First-principles data

ZnGaF6 (R-3, No. 148) was studied in r2SCAN, where its nearest-neighbour bond length d(Ga–F) equals 1.89 angstrom and its nearest-neighbour bond length d(Zn–F) equals 1.94 angstrom.

Within r2SCAN+rVV10, Ge2ICl3 (C2/m, No. 12) is found to have a nearest-neighbour bond length d(Ge–Cl) of 2.34 angstrom and a nearest-neighbour bond length d(Ge–I) of 2.85 angstrom.

C10H11N3O2S (Cc, No. 9) was studied in r2SCAN+rVV10, where its nearest-neighbour bond length d(H–N) equals 1.02 angstrom, its nearest-neighbour bond length d(C–H) equals 1.08 angstrom, its nearest-neighbour bond length d(C–O) equals 1.23 angstrom, its nearest-neighbour bond length d(C–N) equals 1.34 angstrom, its nearest-neighbour spacing d(C–C) equals 1.39 angstrom and its nearest-neighbour bond length d(C–S) equals 1.75 angstrom.

Ag3ThI2Br6 (C2/m) was studied in r2SCAN+rVV10, where its nearest-neighbour bond length d(Ag–I) equals 2.81 angstrom and its nearest-neighbour bond length d(Th–Br) equals 2.85 angstrom.

Within r2SCAN, Y4PSe2S (P2/m, No. 10) is found to have a nearest-neighbour bond length d(Y–P) of 2.73 angstrom, a nearest-neighbour bond length d(Y–S) of 2.77 angstrom and a nearest-neighbour bond length d(Y–Se) of 2.92 angstrom.

Within r2SCAN, CaAg2 (Fd-3m) is found to have a nearest-neighbour spacing d(Ag–Ag) of 2.86 angstrom and a nearest-neighbour bond length d(Ca–Ag) of 3.36 angstrom.

Mn5S8 (F-43m, No. 216) was studied in r2SCAN, where its nearest-neighbour bond length d(Mn–S) equals 2.34 angstrom.

Within r2SCAN+rVV10, SbN2Te2 (C2/m) is found to have a nearest-neighbour spacing d(N–N) of 1.09 angstrom and a nearest-neighbour bond length d(Sb–Te) of 2.98 angstrom.

Within r2SCAN+U, CoP3O9 (Pccn, No. 56) is found to have a nearest-neighbour bond length d(P–O) of 1.49 angstrom and a nearest-neighbour bond length d(Co–O) of 1.88 angstrom.

MgZr6Al (P4/mmm, No. 123) was studied in r2SCAN, where its nearest-neighbour bond length d(Zr–Al) equals 3.08 angstrom, its nearest-neighbour spacing d(Zr–Zr) equals 3.08 angstrom and its nearest-neighbour bond length d(Mg–Zr) equals 3.13 angstrom.

Within r2SCAN, Ca2Pt2O7 (Fd-3m, No. 227) is found to have a nearest-neighbour bond length d(Pt–O) of 1.98 angstrom and a nearest-neighbour bond length d(Ca–O) of 2.21 angstrom.

Within r2SCAN+rVV10, CsRbInCl3 (C2/m, No. 12) is found to have a nearest-neighbour bond length d(In–Cl) of 2.78 angstrom, a nearest-neighbour bond length d(Rb–Cl) of 3.17 angstrom and a nearest-neighbour bond length d(Cs–Cl) of 3.39 angstrom.

C12H8CdI2N4O (P2_1, No. 4) was studied in r2SCAN+rVV10, where its nearest-neighbour bond length d(C–H) equals 1.08 angstrom, its nearest-neighbour bond length d(C–N) equals 1.30 angstrom, its nearest-neighbour bond length d(C–O) equals 1.34 angstrom, its nearest-neighbour spacing d(C–C) equals 1.38 angstrom, its nearest-neighbour bond length d(Cd–N) equals 2.36 angstrom and its nearest-neighbour bond length d(Cd–I) equals 2.77 angstrom.

Within r2SCAN, Zr3Co6Si5 (Pmmn) is found to have a nearest-neighbour bond length d(Co–Si) of 2.26 angstrom, a nearest-neighbour bond length d(Zr–Co) of 2.68 angstrom and a nearest-neighbour bond length d(Zr–Si) of 2.73 angstrom.

Within r2SCAN, Ti2MnB2 (P4/mbm, No. 127) is found to have a nearest-neighbour spacing d(B–B) of 1.78 angstrom, a nearest-neighbour bond length d(Ti–B) of 2.30 angstrom and a nearest-neighbour bond length d(Mn–B) of 2.33 angstrom.

NaMn2Cl5 (Cmcm, No. 63) was studied in r2SCAN+U+rVV10, where its nearest-neighbour bond length d(Mn–Cl) equals 2.27 angstrom and its nearest-neighbour bond length d(Na–Cl) equals 2.63 angstrom.

Within r2SCAN+rVV10, C15H20BrNO3 (P2_1, No. 4) is found to have a nearest-neighbour bond length d(H–O) of 0.98 angstrom, a nearest-neighbour bond length d(H–N) of 1.04 angstrom, a nearest-neighbour bond length d(C–H) of 1.08 angstrom, a nearest-neighbour bond length d(C–O) of 1.24 angstrom, a nearest-neighbour spacing d(C–C) of 1.34 angstrom and a nearest-neighbour bond length d(O–N) of 1.39 angstrom.

Cu3B6O12·H2O (Fdd2, No. 43) was studied in r2SCAN, where its nearest-neighbour bond length d(H–O) equals 0.96 angstrom, its nearest-neighbour bond length d(B–O) equals 1.46 angstrom and its nearest-neighbour bond length d(Cu–O) equals 1.90 angstrom.

AcUPO2 (Cmcm, No. 63) was studied in r2SCAN, where its nearest-neighbour bond length d(U–O) equals 2.08 angstrom, its nearest-neighbour bond length d(Ac–O) equals 2.64 angstrom and its nearest-neighbour bond length d(U–P) equals 2.84 angstrom.

Within r2SCAN+rVV10, TlMgAsI6 (P312) is found to have a nearest-neighbour bond length d(As–I) of 2.87 angstrom, a nearest-neighbour bond length d(Mg–I) of 2.91 angstrom and a nearest-neighbour bond length d(Tl–I) of 3.40 angstrom.

Na2AgNpSe4 (P2/m, No. 10) was studied in r2SCAN, where its nearest-neighbour bond length d(Ag–Se) equals 2.74 angstrom, its nearest-neighbour bond length d(Np–Se) equals 2.75 angstrom and its nearest-neighbour bond length d(Na–Se) equals 2.97 angstrom.

Ag2AuF3 (C2/m) was studied in r2SCAN, where its nearest-neighbour bond length d(Ag–F) equals 2.11 angstrom and its nearest-neighbour bond length d(Au–F) equals 2.12 angstrom.

Within r2SCAN+rVV10, Cs2Zr7CI18 (R-3, No. 148) is found to have a nearest-neighbour bond length d(Zr–C) of 2.28 angstrom, a nearest-neighbour bond length d(Zr–I) of 2.88 angstrom and a nearest-neighbour bond length d(Cs–I) of 4.02 angstrom.

Within r2SCAN, Ba3Ag9Zn2 (Immm, No. 71) is found to have a nearest-neighbour bond length d(Ag–Zn) of 2.69 angstrom, a nearest-neighbour spacing d(Ag–Ag) of 2.77 angstrom and a nearest-neighbour bond length d(Ba–Ag) of 3.36 angstrom.